HSE06 ΔSCF on r²SCAN+rVV10 geometries predicts that a surface Hf atom (bonded to 6 O; 1.3 Å below the surface's top heavy atom; one of 2 alike) of clean surface of HfO2 in the amorphous phase (remark: its lab check passed, but had no case like this; one small patch, and a learned potential made the glass; its calibration, in a metal, may not carry over; less sure for a transition metal in a compound) has a Hf 4f7/2 binding energy (referenced to the vacuum level, calibrated to one measured line) of 21.32 eV.